Simulation summary

1. ZrHf2O [Cc], neutral vacant O site (Va_O), in the oxygen-rich limit: r2SCAN meta-GGA formation energy 5.83 eV
2. In2GeSe2 [P-3m1], neutral vacant Se site (Va_Se), in the selenium-rich limit: r2SCAN+rVV10 formation energy 2.65 eV
3. NiCoSi [Pnma], neutral vacant Co site (Va_Co), in the cobalt-rich limit: r2SCAN meta-GGA formation energy 0.93 eV
4. cristobalite-type boron arsenate, neutral vacant O site (Va_O), in the oxygen-rich limit: r2SCAN meta-GGA formation energy 2.73 eV
5. Zn2GeON2 [P63mc], neutral vacant N site (Va_N), in the nitrogen-rich limit: r2SCAN meta-GGA formation energy 3.08 eV
6. Al5Ag5Y2 [Pmmm], neutral vacant Al site (Va_Al), in the aluminum-rich limit: r2SCAN meta-GGA formation energy 1.36 eV
7. CuBiTe2 [Pnma], neutral vacant Bi site (Va_Bi), in the bismuth-rich limit: r2SCAN meta-GGA formation energy 1.25 eV
8. Gd2GeO5 [P21/c], neutral vacant Ge site (Va_Ge), in the germanium-rich limit: r2SCAN meta-GGA formation energy 8.01 eV
9. nickel metasilicate (NiSiO3) [C2/c], neutral vacant O site (Va_O), in the oxygen-rich limit: r2SCAN+U formation energy 5.64 eV
10. chalcopyrite ZnSiP2 [I-42d], neutral Zn vacancy, Zn-rich: r2SCAN meta-GGA formation energy 3.59 eV
11. RhHf5Sb2 [I4/mcm], neutral vacant Hf site (Va_Hf), in the hafnium-rich limit: DFT-LDA formation energy 1.20 eV
12. Ir6Bi4O19 [I23], neutral vacant O site (Va_O), in the oxygen-rich limit: r2SCAN meta-GGA formation energy 2.16 eV
13. InAgSeS [I212121], neutral vacant In site (Va_In), in the indium-rich limit: r2SCAN meta-GGA formation energy 4.04 eV
14. ordered Hg0.2Cd0.8S [I-4], neutral vacant S site (Va_S), in the sulfur-rich limit: r2SCAN+rVV10 formation energy 2.24 eV
15. In3Sc10Sb3 [P-62m], neutral vacant Sc site (Va_Sc), in the scandium-rich limit: r2SCAN meta-GGA formation energy 1.95 eV
16. Pd6CoFe [P4/mmm], neutral vacant Fe site (Va_Fe), in the iron-rich limit: r2SCAN meta-GGA formation energy 1.56 eV
17. InCd2CuS4 [I-42m], neutral vacant Cu site (Va_Cu), in the copper-rich limit: r2SCAN meta-GGA formation energy 0.90 eV
18. Rh3La2Si5 [Ibam], neutral vacant La site (Va_La), in the lanthanum-rich limit: r2SCAN meta-GGA formation energy 4.85 eV
19. La4ZnSe3 [I4/mmm], neutral Se vacancy, Se-rich: r2SCAN+rVV10 formation energy 5.17 eV
20. Ta2ZrC3 [Immm], neutral vacant C site (Va_C), in the carbon-rich limit: r2SCAN meta-GGA formation energy 0.47 eV
21. CoPt4 [I4/mmm], neutral Pt vacancy, Pt-rich: r2SCAN meta-GGA formation energy 0.83 eV
22. HfRb4Se4 [P42/nmc], neutral vacant Se site (Va_Se), in the selenium-rich limit: r2SCAN+rVV10 formation energy 4.63 eV
23. Cu4TeSe5 [Pmmn], neutral Cu vacancy, Cu-rich: r2SCAN meta-GGA formation energy 0.61 eV
24. perovskite VGdO3, neutral vacant O site (Va_O), in the oxygen-rich limit: r2SCAN+U formation energy 6.34 eV